DFT results

compound  symmetry  case  functional  remark  result
trirutile nickel tantalate  -  (001) slab, top layer half a plane of NiO2, then TaO2, from the bulk band edges  r2SCAN+U  -  ionization potential 6.60 eV
calcium iridate (CaIrO3)  P6_322  (11-20) slab, top layer O, then 2 O  r²SCAN  -  mean in-plane tensile surface stress -0.8 N/m
calcium tetraborate (CaB4O7)  Pmn2_1  Cl atom occupying an O lattice site, at (0, 0.78, 0.6), Wyckoff 2a  HSE06  further charges may be stable  charge-state transition level (+/-) referenced to the VBM 5.63 eV; charge-state transition level (+/-) under the CBM 2.95 eV
As2 Be2 Ca1  P-3m1  (0001) slab, top layer Be, then As, from the bulk band edges  HSE06  -  EA 3.58 eV
Ba1 Cu2 Ge1 Se4  P3_121  Al atom occupying a Ge lattice site, at the allowed chemical potentials that minimize its formation energy  r2SCAN+rVV10 with HSE06 band edges  -  defect formation energy ΔH_D,q (q = 0, E_F = E_V) 0.70 eV; defect formation energy ΔH_D,q (q = -1, E_F = E_V) 0.76 eV
Cd1 Cu2 S2 Se2 Sn1  Fmm2  Cu-site vacancy, at the allowed chemical potentials that minimize its formation energy  r2SCAN with HSE06 band edges  -  defect formation energy ΔH_D,q (q = 0, E_F = E_V) 0.86 eV; defect formation energy ΔH_D,q (q = -1, E_F = E_V) 0.91 eV
magnesium boron nitride (Mg3BN3)  P4/mmm  neutral N-site vacancy, Wyckoff position 1c at (0.5, 0.5, 0), N-rich limit  r²SCAN  -  formation energy before geometry optimization 3.40 eV
Ag1 As1 In2 Se2  I-4m2  -  r2SCAN+rVV10  -  distance between the nearest indium and arsenic atoms 2.62 angstrom; distance between the nearest indium and selenium atoms 2.62 angstrom; distance between the nearest silver and selenium atoms 2.63 angstrom